r2SCAN+rVV10 gives tetragonal BaOSnSr2 in P4/mmm, No. 123 an average volume per atom of 28.8 Å³/atom.

r²SCAN gives tetragonal Cu2MnSb in P4/mmm, No. 123 a 3d-projected electron count per Cu site in the occupied bands of 9.8, a mean energy of the filled copper 3d states measured from the Fermi level of -3.42 eV, a 3d-projected electron count per Mn site in the occupied bands of 5.7, a mean energy of the filled manganese 3d states measured from the Fermi level of -3.43 eV, a 5s-projected electron count per Sb site in the occupied bands of 1.7 and a mean energy of the filled antimony 5s states measured from the Fermi level of -10.41 eV.

r²SCAN predicts that monoclinic Al2Au4Mg3 in C2/m, No. 12 has an imaginary part of the interband dielectric function at 0.5 eV of 85, an imaginary part of the interband dielectric function at 0.75 eV of 59, an imaginary part of the interband dielectric function at 1 eV of 43, an imaginary part of the interband dielectric function at 1.25 eV of 28, an imaginary part of the interband dielectric function at 1.5 eV of 20 and an imaginary part of the interband dielectric function at 2 eV of 14.

r²SCAN gives orthorhombic Ir2LaSi4 in Pnma, No. 62 an electronic DOS at the Fermi energy of 0.20 per eV per atom.

r²SCAN gives Zn6InGa12 in R-3m a 4s-projected electron count per Ga site in the occupied bands of 1.3, a mean energy of the filled gallium 4s states measured from the Fermi level of -5.92 eV, a 4p-projected electron count per Ga site in the occupied bands of 2.3 and a mean energy of the filled gallium 4p states measured from the Fermi level of -3.95 eV.

r²SCAN predicts that orthorhombic CPtSc3 in Imma, No. 74 has a mean net atomic charge of Sc from Bader analysis of 1.63 e, a mean net atomic charge of Pt from Bader analysis of -2.59 e and a mean net atomic charge of C from Bader analysis of -2.29 e.

r²SCAN predicts that orthorhombic Cr6Ge6Sr in Amm2, No. 38 has a partial DOS of Sr 4d states at E_F per eV and Sr atom of 0.16, a partial DOS of Cr 3d states at E_F per eV and Cr atom of 0.41, a partial DOS of Ge 4s states at E_F per eV and Ge atom of 0.025 and a partial DOS of Ge 4p states at E_F per eV and Ge atom of 0.18.

r2SCAN+U gives monoclinic NiO16P4Sn3 in Pm, No. 6 a Ni-site μ_spin magnitude (incl. SOC) of 1.74 μB.

r²SCAN gives hexagonal Ga6La2Ni3 in P-62m, No. 189 an imaginary part of the interband dielectric function at 3 eV of 14 and an imaginary part of the interband dielectric function at 5 eV of 9.0.

r2SCAN+rVV10 predicts that trigonal Cl6HgNaPa in P-31c, No. 163 has an average Bader volume of Na of 9.1 Å³, an average Bader volume of Hg of 44.6 Å³, an average Bader volume of Pa of 17.6 Å³ and an average Bader volume of Cl of 34.3 Å³.

r²SCAN gives Li2Pr2Ge3 in Cmcm an imaginary part of the interband dielectric function at 3 eV of 15 and an imaginary part of the interband dielectric function at 5 eV of 10.

r²SCAN gives trigonal Ag4GaZn7 in P-3m1, No. 164 a CIELAB lightness L* of 93, a redness (a*) of 0.00, a b* of 1 and a colour coordinate C* (CIELAB) of 1.

r2SCAN+rVV10 gives tetragonal Bi3NSr5 in I4/mcm, No. 140 a V_zz at the N nucleus of -0.70 ×10²¹ V/m², an asymmetry parameter of the electric field gradient at N of 0.00, an absolute value of the nuclear quadrupole coupling constant of nitrogen of 0.346 MHz and a highest-frequency N NQR line of 0.260 MHz.

r²SCAN predicts that rhombohedral BSeZr2 in R-3m, No. 166 has a partial DOS of Zr 4d states at E_F per eV and Zr atom of 0.50, a partial DOS of B 2p states at E_F per eV and B atom of 0.13 and a partial DOS of Se 4p states at E_F per eV and Se atom of 0.11.

r²SCAN predicts that BaPdH4 in Cmcm has a 400–700 nm absorption cross section per volume of a sphere in water in the small-particle limit of 30 μm²/μm³ and a 700–1350 nm absorption cross section per volume of a sphere in water in the small-particle limit of 13 μm²/μm³.

r²SCAN predicts that monoclinic AgF5Si in C2/c, No. 15 has an E_above_hull of 20 meV/atom, a cohesive energy (E_coh) of 4.48 eV atom⁻¹ and a calculated density of 3.95 g/cc.